We ran DFT (LDA) on As on the O site in LaYO3 (space group P-6m2) (1 out of 18) (remark: doubtful: it includes the strain energy of another functional's geometry) and found that its substitution energy is 7.98 eV.
We ran DFT-r2SCAN on W substituting for Hf in 1T-HfTe2 (space group P-3m1) (1 in 9) (remark: doubtful: it includes the strain energy of another functional's geometry) and found that its substitution energy is 4.08 eV.
When Bi substituting for Cd in chalcopyrite CdSnAs2 (space group I-42d) (1 in 8) is calculated with DFT-r2SCAN, the substitution energy is 1.90 eV.
We ran DFT-r2SCAN on N on the O site in BaSr3Sb2O (space group I4mm) (1 out of 5) and found that its substitution energy is 5.10 eV.
We ran HSE06+D3(BJ) on Sb on the S site (site 2 of 4) in ordered In0.875Ga0.125Se0.5S0.5 (space group P3m1) (1 out of 12) (remark: doubtful: it includes the strain energy of another functional's geometry) and found that its substitution energy is 2.78 eV.
When W on the Zr site in ordered Hf0.25Zr0.5Ti0.25Si2 (space group Amm2) (1 out of 8) is calculated with PET-OMat-S (machine-learned potential), the substitution energy is 2.21 eV.
When Cd on the Mg site (site 1 of 2) in Mg2La (space group P63/mmc) (1 out of 24) is calculated with PET-OMat-S (machine-learned potential), the substitution energy is -0.53 eV.
When Cd on the Ag site (10-fold site) in LaAg9Zn3 (space group P-1) (1 out of 18) is calculated with DFT-HSE06, the substitution energy is -0.08 eV.
When C on the N site in GaAlNP (space group Pmc21) (1 out of 8) is calculated with r2SCAN+D4, the substitution energy is 2.78 eV.
When Ga substituting for Al in Sc4InAlN6 (space group P2/m) (1 in 4) is calculated with SG4 (remark: doubtful: it includes the strain energy of another functional's geometry), the substitution energy is 1.92 eV.
We ran r2SCAN+rVV10 on N on the B site (site 1 of 3) in YB4 (space group P4/mbm) (1 out of 32) and found that its substitution energy is 2.55 eV.
When As on the O site (site 1 of 4) in Ba2MgO3 (space group C2/c) (1 out of 12) is calculated with DFT (LDA) (remark: doubtful: it includes the strain energy of another functional's geometry), the substitution energy is 6.75 eV.
When S on the O site (site 3 of 3) in Ba3La4O9 (space group R3) (1 out of 18) is calculated with DFT-HSE06, the substitution energy is 1.54 eV.
We ran r2SCAN+rVV10 on Fe on the Ni site in MgNiO2 (space group Pmmm) (1 out of 8) and found that its substitution energy is 0.07 eV.
We ran rMS-RPBEl on Si on the As site in ordered BaAgAs0.5Sb0.5 (space group P-6m2) (1 out of 4) and found that its substitution energy is 1.58 eV.
We ran r2SCAN+rVV10 on Bi substituting for Se (site 1 of 2) in Mo2VSe2Te4 (space group P3m1) (1 in 8) and found that its substitution energy is 1.73 eV.
We ran GAM on Zr on the Ti site (next to 3 In, 8 Pd and 3 Ti) in Ti2Pd3In (space group P-3m1) (1 out of 12) and found that its substitution energy is -0.30 eV.
When Mn on the Ru site in TaRuPd2 (space group P4/mmm) (1 out of 8) is calculated with MACE-MPA-0 (machine-learned potential), the substitution energy is 0.28 eV.
We ran MS0 on Hf on the Zr site in Ba2ScZrO6 (space group Fm-3m) (1 out of 4) (remark: doubtful: it includes the strain energy of another functional's geometry) and found that its substitution energy is -0.33 eV.
When O on the N site in LaNiN (space group P42/mmc) (1 out of 8) is calculated with r2SCAN+rVV10, the substitution energy is -2.20 eV.
We ran r2SCAN+D3(BJ) on Cu on the Si site in orthorhombic SiSe2 (1 out of 12) and found that its substitution energy is 3.11 eV.
When Co substituting for Pd (next to 6 Hg and 3 La) in LaPdHg (space group P31m) (1 in 9) is calculated with DFT-r2SCAN, the substitution energy is 1.86 eV.
We ran DFT-r2SCAN on Hg substituting for Cd (site 1 of 3) in Cd3SbBr3 (space group Pm) (1 in 12) and found that its substitution energy is 0.61 eV.
When Cd on the Zn site (10-fold site) in ZrCu2Zn10 (space group P-1) (1 out of 20) is calculated with DFT-HSE06, the substitution energy is 0.68 eV.
We ran r2SCAN+rVV10 on Al substituting for B (site 1 of 2) in GaB4P5 (space group Imm2) (1 in 12) and found that its substitution energy is 0.45 eV.
When Co on the Cr site in CrGa4 (space group R-3m) (1 out of 5) is calculated with PET-OMat-S (machine-learned potential), the substitution energy is -0.21 eV.
We ran DFT-PBEsol on Cl on the O site (site 2 of 3) in Sr4Fe4O11 (space group Cmmm) (1 out of 22) (remark: not the ground state) and found that its substitution energy is 2.47 eV.
When Sb on the Te site in AuCuTeSe3 (space group P21/m) (1 out of 4) is calculated with optB88-vdW (remark: doubtful: it includes the strain energy of another functional's geometry), the substitution energy is 0.65 eV.
When Bi on the Sn site in a sheet of ordered Sn0.5Ge0.5Se2 (1 out of 4) is calculated with DFT-HSE06 (remark: doubtful: it includes the strain energy of another functional's geometry), the substitution energy is 1.20 eV.
When Ru on the Co site in BaLa2Co (space group R3m) (1 out of 7) is calculated with DFT-PBEsol, the substitution energy is -0.32 eV.
We ran DFT-PBEsol on P on the N site (site 2 of 3) in Ti3VCN3 (space group R3m) (1 out of 12) and found that its substitution energy is 3.15 eV.
We ran MACE-MPA-0 (machine-learned potential) on Cs on the Rb site (site 3 of 3) in ordered Rb1.5K0.5ZnGe (space group Pm) (1 out of 12) and found that its substitution energy is 0.02 eV.